r2SCAN gives GeSn2 [P3m1, No. 156] a mass per unit volume of 5.505 g/cm^3, an average nearest-neighbour interatomic distance of 2.683 Å, a cell parameter a of 4.447 Å, a c lattice constant of 21.84 Å and a mean Sn-site bond distance (CN = 4) of 2.756 Å.
AM05 gives CdAt2 [R-3m, No. 166] (under an applied pressure of 2 GPa) a theoretical E_gap of 1.16 eV.
PET-MAD-S 1.6 (machine-learned potential) predicts that SrMgCdSn2 [F222, No. 22] has an atomic volume of 28.0 A^3/atom.
r²SCAN+D3(BJ)-ATM gives CaAlAsO [P6_3mc, No. 186] an effective mass of electrons of 0.32 m_e.